Calculated properties

Within DFT-r2SCAN, tetragonal PtMo<sub>2</sub> (I4<sub>1</sub>/amd, #141) is found to have an avg. Bader charge (Mo) of 0.57 e and an avg. Bader charge (Pt) of -1.13 e.
Within DFT-r2SCAN, Fr3(NH3)4F3 (I-43d) is found to have an EFG V<sub>zz</sub> (H) of 3.21 ×10²¹ V/m², a hydrogen electric field gradient (EFG) asymmetry parameter of 0.13, a magnitude of e²qQ/h at the H site of 0.222 MHz, a highest ν<sub>NQR</sub>(H) of 0.174 MHz, an EFG V<sub>zz</sub> (F) of 0.69 ×10²¹ V/m² and a fluorine electric field gradient (EFG) asymmetry parameter of 0.00.
orthorhombic CrAg<sub>2</sub>Se<sub>2</sub>F (Pmmn, #59) was studied in DFT-r2SCAN, where its Cr local moment equals 2.94 Bohr magnetons.
BaMgPd (Cmcm) was studied in r²SCAN+rVV10, where its bare intraband plasma frequency ħω_p equals 3.33 eV, its minimum unscreened ħω_p over polarizations equals 2.67 eV, its first (lowest) plasmon energy equals 7.41 eV, its localized surface plasmon resonance quality factor −ε<sub>1</sub>/ε<sub>2</sub> at 633 nm equals 0.61, its solar-weighted absorptance of an optically thick sample equals 40 % and its daylight transmission at 10 nm thickness equals 40 %.